We ran LDA on KLaSe2 [P63/mmc, No. 194] and found that its direction-averaged hole mass m_h (harmonic mean) is 0.967 m_e.